tetragonal TaFePt2 (I4/mmm, No. 139), (100)-oriented surface, 7.7 Å slab by DFT (PBEsol) → E_vac − EF 4.9 eV
triclinic In5SnAs3Te (P1, No. 1) by PET-OMat-S (machine-learned potential) → ΘD (elastic) 199.8 K
trigonal YGa3Al2 (P-3m1, No. 164), (10-10)-oriented surface, 11.7 Å slab by r2SCAN meta-GGA → surface energy γ 1.0 J/m²
hexagonal Sc3PdAl3Si2 (P-62m, No. 189), (10-10)-oriented surface, 11.4 Å slab by r2SCAN+D3(BJ) → surface energy γ 1.7 J/m²
K2LiGaF6 (Fm-3m), Tl substituting for K, 1 in 6 by HSE06 hybrid DFT → average nearest-neighbor distance at the 12-coordinate dopant site 2.930 Å, volume change per atom 2.782 %
rhombohedral IrCo4Ni2 (R3m, No. 160), (11-20)-oriented surface, 6.3 Å slab by DFT (PBEsol) → surface energy γ 2.7 J/m²
orthorhombic Nb2WMoSi8 (Cmm2, No. 35), neutral Si vacancy (V_Si) (next to 4 Nb, 5 Si and 1 W), 36-atom supercell, referenced to the pure elements by DFT (PBEsol) → formation energy 3.4 eV
hexagonal LiO (P-6m2, No. 187) by r2SCAN meta-GGA → lattice parameter a 3.096 Å, length of lattice vector c 3.940 Å
rhombohedral Nb3MoS7Se (R3m, No. 160) by HSE06 hybrid DFT → density of states within about 0.4 eV of the Fermi energy 0.474 states/eV per atom
RhCoPt2 (R-3m), (11-20) surface, 9.4 Å film by HSE06 hybrid DFT (remark: doubtful: it includes the strain energy of another functional's geometry) → surface energy γ 1.9 J/m²
orthorhombic Sr3SiO (Pnma, No. 62), (001)-oriented surface, 7.0 Å slab by HSE06 hybrid DFT → electron affinity χ 1.6 eV
orthorhombic Ga2GeO5 (Pnnm, No. 58), Cd replacing Ga (Cd_Ga) (6-fold site), 1 out of 8 by DFT-LDA → theoretical ε(lowest unoccupied) − ε(highest occupied) 0.000 eV